{"formula": "Sr2AgAu6Ge", "sg": "C2/m, monoclinic", "xc": "r2SCAN", "ρλ figure of merit along the worst transport axis [×10⁻¹⁶ Ω m²]": 43.6}
{"formula": "Ca3CuAl3Ge2", "sg": "P-62m, hexagonal", "xc": "r2SCAN", "density of states at the Fermi energy [per eV per atom]": 0.19}
{"formula": "La4ScSb5", "sg": "I4/mmm, tetragonal", "xc": "r²SCAN+rVV10", "electric field gradient Vzz at Sc [×10²¹ V/m²]": -2.90, "(Vxx − Vyy)/Vzz at the Sc site": 0.00, "Sc quadrupolar coupling constant CQ (absolute value) [MHz]": 15.4, "maximum scandium nuclear quadrupole resonance (NQR) frequency [MHz]": 3.31}
{"formula": "pseudo-hollandite RbCr5Se8", "xc": "r2SCAN", "electric field gradient Vzz at Rb [×10²¹ V/m²]": 4.73, "(Vxx − Vyy)/Vzz at the Rb site": 0.68, "Rb quadrupolar coupling constant CQ (absolute value) [MHz]": 15.3, "maximum rubidium nuclear quadrupole resonance (NQR) frequency [MHz]": 8.20}